Compound  Space group  System  Theory  Remark  Result
ordered Ga2.5Al1.5N3P  Cm, monoclinic  substitutional boron on the aluminum site (site 3 of 3), 1 of 6 replaced  PBEsol  -  density of states within about 0.4 eV of the Fermi energy 0.042 states/eV per atom
K2OsO2Cl4  I4/mmm, tetragonal  (101) facet, 21.7 Å thick film  r²SCAN  -  valence band maximum below the vacuum level 6.3 eV
IrCoCuAl  -  (110) film, about 8 Å thick, with Ni for the outermost Al  LDA  -  density of states within about 0.2 eV of the Fermi energy 1.162 states/eV per atom; spin polarisation near the Fermi level -43.05 %; max. atomic spin moment ms 1.722 μB
Cs2TaI6  Fm-3m  (111) surface, 13.1 Å film  PBEsol  -  electron work function 3.9 eV
CuI3  P-1, triclinic  neutral oxygen interstitial, calculated in a cell of 32 atoms  LDA  -  density of states within about 0.4 eV of the Fermi energy 0.598 states/eV per atom
LaYAgCu  P4mm, tetragonal  (110) facet, 10.0 Å thick film  PBEsol  -  surface energy σ 1.0 J m-2
Cu2HgSiSeTe3  Cm, monoclinic  -  OFR2  doubtful: it includes the strain energy of another functional's geometry  formation enthalpy -0.2 eV/atom
alpha-Sr2VO4  -  substitutional potassium on the vanadium site, 1 of 5 replaced  r²SCAN  -  density of states within about 0.4 eV of the Fermi energy 0.120 states/eV per atom; spin polarisation near the Fermi level 55.67 %; net magnetic moment of the simulation cell (spin only) 1 μB; max. atomic spin moment ms 0.408 μB